DFT results

Crystal	Method	Remark	PKa at 25 °C
[IrCl(H2O)5]2+ = [IrCl(OH)(H2O)4]+ + H+ (aqueous)	LC-ωPBE-D3(BJ)/SMD//B3LYP-D4 with no outer waters and a literature proton hydration energy	the same calculation in ωB97M-V/SMD missed its lab check; the method's mean absolute error on like measurements is 4.1 log units; a structure keeps a stray imaginary mode	2.2